Computed values

Calculations on the vacancy-Al pair (Vac_O–Al_Hf) in monoclinic HfO₂ (on the O site with 3 Hf neighbours at a mean 2.08 Å, net spin 1 μB at charge +2 and 0 μB at charge +1, in a metastable form at charge +1) with DFT (r2SCAN) (remark: one charge would lose its carrier to a band; this method missed its lab check) yield a charge-state transition level (+2/+1) referenced to the VBM of -0.08 eV and a charge-state transition level (+2/+1) under the CBM of 4.67 eV.

With DD-RSH-CAM, we obtain for the Au interstitial (Auᵢ) in ordered Hf₀.₅Zr₀.₅O₂ in P2₁ (an ordered alloy) (remark: a lower state may be missing; spin-orbit coupling matters here, and is left out; the carriers may be the host's own; less sure for a partly filled d or f shell; this method missed its lab check) a charge-state transition level (+1/-1) referenced to the VBM of 4.10 eV and a charge-state transition level (+1/-1) under the CBM of 2.62 eV.